ωB97M-V//ωB97X-D3(BJ) predicts that the gas-phase dissociation CuCl(NMe3)⁻ (in loosely held pieces) → Cu(NMe3) + Cl⁻ (remark: not checked against measurements; the ion is at best metastable; a dipole-bound anion wouldn't show in this basis) has a dissociation energy D_0 of 1.11 eV.

HSE06 predicts that the As-Sn pair (As_Ga–Sn_Ga) in cubic gallium arsenide (charge 0, spin 1/2, about Cs symmetry) has a spin population summed over all As atoms of 0.84 electrons, a spin population summed over all Ga atoms of 0.16 electrons and a spin population summed over all Sn atoms of 0.01 electrons.